1. NpLaO₅ (#15): r2SCAN shifted to the HSE06 gap direct absorption onset at α = 1 μm⁻¹ 3.31 eV, computed absorption onset energy minus bandgap 0.25 eV, direct absorption onset at α = 10 μm⁻¹ 3.97 eV, absorption coefficient at 589 nm from direct transitions 0.00 per μm, ideal solar conversion efficiency of a 0.5 micron thick PV cell without phonon-assisted absorption 2.2 %
2. KH₃S₂O₈ (#14): r2SCAN shifted to the HSE06 gap direct absorption onset at α = 1 μm⁻¹ 9.04 eV, computed absorption onset energy minus bandgap 1.31 eV, direct absorption onset at α = 10 μm⁻¹ 9.92 eV, absorption coefficient at 589 nm from direct transitions 0.00 per μm, ideal solar conversion efficiency of a 0.5 micron thick PV cell without phonon-assisted absorption 0.0 %
3. C24H34O2S2 (P-1): r2SCAN+rVV10 shifted to the HSE06 gap direct absorption onset at α = 1 μm⁻¹ 3.86 eV, computed absorption onset energy minus bandgap 0.07 eV, direct absorption onset at α = 10 μm⁻¹ 3.91 eV, absorption coefficient at 589 nm from direct transitions 0.00 per μm, ideal solar conversion efficiency of a 0.5 micron thick PV cell without phonon-assisted absorption 0.1 %
4. Ni(NO₃)₂·6H₂O (#2): r2SCAN+U+rVV10 shifted to the HSE06 gap direct absorption onset at α = 1 μm⁻¹ 5.70 eV, computed absorption onset energy minus bandgap 0.68 eV, direct absorption onset at α = 10 μm⁻¹ 6.40 eV, absorption coefficient at 589 nm from direct transitions 0.00 per μm, ideal solar conversion efficiency of a 0.5 micron thick PV cell without phonon-assisted absorption 0.0 %
5. CeCaK₂F₈ (#119): r2SCAN shifted to the HSE06 gap direct absorption onset at α = 1 μm⁻¹ 4.78 eV, computed absorption onset energy minus bandgap 0.13 eV, direct absorption onset at α = 10 μm⁻¹ 4.91 eV, absorption coefficient at 589 nm from direct transitions 0.00 per μm, ideal solar conversion efficiency of a 0.5 micron thick PV cell without phonon-assisted absorption 0.0 %
6. VCaRbBr₆ (#149): r2SCAN+U+rVV10 shifted to the HSE06 gap direct absorption onset at α = 1 μm⁻¹ 2.83 eV, computed absorption onset energy minus bandgap 0.16 eV, direct absorption onset at α = 10 μm⁻¹ 4.03 eV, absorption coefficient at 589 nm from direct transitions 0.00 per μm, ideal solar conversion efficiency of a 0.5 micron thick PV cell without phonon-assisted absorption 4.9 %
7. C₁₂H₂₂BN (#4): r2SCAN+rVV10 shifted to the HSE06 gap direct absorption onset at α = 1 μm⁻¹ 7.77 eV, computed absorption onset energy minus bandgap 0.07 eV, direct absorption onset at α = 10 μm⁻¹ 8.03 eV, absorption coefficient at 589 nm from direct transitions 0.00 per μm, ideal solar conversion efficiency of a 0.5 micron thick PV cell without phonon-assisted absorption 0.0 %
8. Sc₂ZnGeO₆ (#146): r2SCAN shifted to the HSE06 gap direct absorption onset at α = 1 μm⁻¹ 5.46 eV, computed absorption onset energy minus bandgap 0.17 eV, direct absorption onset at α = 10 μm⁻¹ 6.11 eV, absorption coefficient at 589 nm from direct transitions 0.00 per μm, ideal solar conversion efficiency of a 0.5 micron thick PV cell without phonon-assisted absorption 0.0 %